Q: What does HSE06 at r2SCAN's lattice give for the complex formed by substitutional Zr on the Hf site and substitutional Si on the Hf site in monoclinic hafnium dioxide (charge 0, C1 symmetry, local vibrational mode: the 2nd highest of 2, mainly a stretch of O-Si) (remark: its lab check passed, but had no case like this; the structure may be metastable in r2SCAN; may lie within the host's longitudinal optical band)?
A: The vibrational frequency in the harmonic approximation is 870 cm^-1.

Q: What does DFT (r2SCAN) give for the complex formed by a H interstitial and substitutional Mg on the Si site in 4H-carborundum (4H polytype, charge 0, C1 but nearly Cs symmetry, local vibrational mode: the 3rd highest of 3, in a phonon gap) (remark: its lab check passed, but had no case like this; a nearby empty level may soften the modes too much; less sure, as it changed much in a smaller cell)?
A: The vibrational frequency in the harmonic approximation is 694 cm^-1.

Task: estimate the DFT (r2SCAN) result for the complex formed by a native O interstitial and a H interstitial in hafnium zirconate (HfZrO4) (Pc) (polar orthorhombic phase, Hf and Zr in alternate (001) planes, charge -3, C1 symmetry, local vibrational mode: the 3rd highest of 4).
Answer: vibrational frequency in the harmonic approximation 1004 cm^-1, harmonic frequency calculated in the 96-atom host supercell with one k-point 1007 cm^-1 and harmonic vibrational frequency with ¹⁸O substituted for ¹⁶O at the defect O atom 1003 cm^-1

Q: What does r2SCAN+rVV10 give for a gain peak (mostly the Si-H stretch of SiH3 bonded to Si) in the infrared difference spectrum (after less before, reacting groups only, field normal to the surface, 20 cm-1 line width) of the step SiH4(g) → SiH3* + H* (at the two atoms of one dimer (bare Si and bare Si)) on clean Si0.25Ge0.75(001)-2×1 (2.5 nm² cell) (remark: the product may have lower forms)?
A: The vibrational frequency in the harmonic approximation is 2202 cm^-1.

Q: What does HSE06 at r2SCAN's lattice give for the complex formed by a H interstitial and substitutional Hf on the Al site in corundum (aluminium oxide) (charge -1, C1 but nearly C3 symmetry, local vibrational mode: the 2nd highest of 3)?
A: The vibrational frequency in the harmonic approximation is 1203 cm^-1.

Task: estimate the PBEsol at r2SCAN's lattice result for Si on Ga's site next to a vacancy of Zn in InGaZnO4 (P2/m) (Ga and Zn ordered in rows, charge -1, C1 symmetry, local vibrational mode: the 2nd highest of 4, mainly a stretch of O-Si) (remark: its lab check passed, but had no case like this).
Answer: vibrational frequency in the harmonic approximation 839 cm^-1

Q: What does r2SCAN+rVV10 give for the band of the umbrella of CH3 bonded to N (3 modes per cell) at the reacting site after the step N-H* + Hf(NEtMe)4 → N-Hf(NEtMe)3* + HNEtMe on (101) facet of SiO2 (α-cristobalite) terminated by NH2 at an areal density of 4.9 nm⁻² (1.6 nm² cell) (remark: such values missed their lab check in r2SCAN+rVV10; one of several forms of this termination; the product may have lower forms)?
A: The mean harmonic wavenumber weighted by IR intensity is 1435 cm^-1 and the harmonic wavenumber after deuteration (H → D) is 1113 cm^-1.

Q: What does HSE06 at r2SCAN's lattice give for the complex formed by a H interstitial and substitutional Sn on the Ga site in gallium monoarsenide (GaAs) (charge 0, C3v symmetry, local vibrational mode: the 2nd highest of 2, a bend or wag of H across its bond to Sn, 2-fold degenerate)?
A: The harmonic frequency calculated in the 64-atom host supercell with one k-point is 761 cm^-1.

Q: What does r2SCAN+rVV10 give for a gain peak (mostly the antisymmetric C-H stretch of CH3 bonded to N) in the infrared difference spectrum (after less before, reacting groups only, field normal to the surface, 20 cm-1 line width) of the step N-H* + SiMe2(NMe2)2 → N-SiMe(NMe2)2* + CH4 on β-Si3N4(0001) with 6.0 NH2 and 6.0 NH per nm² (1.5 nm² cell) (remark: such values missed their lab check in r2SCAN+rVV10; the product may have lower forms)?
A: The vibrational frequency in the harmonic approximation is 2989 cm^-1.

Task: estimate the r2SCAN+rVV10 result for the band of the rock of BH2 bonded to two Si (mixed with the twist of BH2 bonded to two Si; one mode per cell) at the reacting site after the step B2H6(g) → BH3* + BH3(g) (at the two atoms of one dimer (bare Si and bare Si)) on (2×1) Si(001) with H termination everywhere else (2.4 nm² cell) (remark: the product may have lower forms).
Answer: vibrational frequency in the harmonic approximation 591 cm^-1 and harmonic wavenumber after deuteration (H → D) 479 cm^-1

Task: estimate the ωB97X-D3(BJ) result for gaseous Ge(O)H⁺ (singlet, rearranged, cation of: hydridooxogermanium).
Answer: vibrational wavenumber in the harmonic approximation (mode 1 out of 4, lowest first) 181 cm^-1, vibrational wavenumber in the harmonic approximation (mode 2 out of 4, lowest first) 190 cm^-1, vibrational wavenumber in the harmonic approximation (mode 3 out of 4, lowest first) 912 cm^-1 and vibrational wavenumber in the harmonic approximation (mode 4 out of 4, lowest first) 3855 cm^-1

Q: What does DFT-PBEsol give for a H interstitial in germanium (Ge) (at the measured lattice, charge +1, D3d symmetry, local vibrational mode: the highest of 2, an asymmetric Ge-H-Ge stretch) (remark: rough, as the stretch pulls hard on its neighbours)?
A: The harmonic frequency calculated in the 64-atom host supercell with one k-point is 1842 cm^-1.

Q: What does ωB97X-D3(BJ) give for gaseous GeBrI2⁻ (singlet, anion of: bromodiiodogermyl radical)?
A: The vibrational wavenumber in the harmonic approximation (mode 1 out of 6, lowest first) is 60 cm^-1, the vibrational wavenumber in the harmonic approximation (mode 2 out of 6, lowest first) is 68 cm^-1, the vibrational wavenumber in the harmonic approximation (mode 3 out of 6, lowest first) is 90 cm^-1, the vibrational wavenumber in the harmonic approximation (mode 4 out of 6, lowest first) is 204 cm^-1, the vibrational wavenumber in the harmonic approximation (mode 5 out of 6, lowest first) is 211 cm^-1 and the vibrational wavenumber in the harmonic approximation (mode 6 out of 6, lowest first) is 246 cm^-1.

Q: What does DFT (r2SCAN) give for the complex formed by a native C interstitial and a native C interstitial in carbon (C) (Fd-3m) (charge +1, C2h symmetry, local vibrational mode: the 3rd highest of 5 found about its light atoms, shared by the defect's C and C) (remark: the defect has a further local mode, which wasn't calculated)?
A: The vibrational frequency in the harmonic approximation is 1778 cm^-1 and the harmonic vibrational frequency with carbon-13 substituted for both of the defect's carbon-12 atoms is 1729 cm^-1.